Computed values

According to DFT-r2SCAN, Nb substituted at the Hf position in non-crystalline Hf₄₁Si₁₁N₄₈ (site-averaged) (remark: a learned potential made the glass) has a QTAIM charge of Nb of 1.54 e, a V_Bader(Nb) of 14.2 Å^3, a Nb magnetic moment of 0 Bohr magnetons and a distance from Nb to its nearest neighbor of 2.09 Å.
At the DFT-r2SCAN level, Nb migration by the vacancy mechanism in IrAl (Pm-3m) (on Ir's site, paired with a vacancy of Ir) shows a QTAIM charge of Nb in the ground-state configuration of -0.01 e, a m_Nb, lowest-energy state of 1.45 Bohr magnetons, a defect relaxation volume in the ground state of 0.6 Å^3, a shortest Nb-Al distance in the lowest-energy state of 2.65 Å and a shortest Nb-Ir distance in the lowest-energy state of 2.98 Å.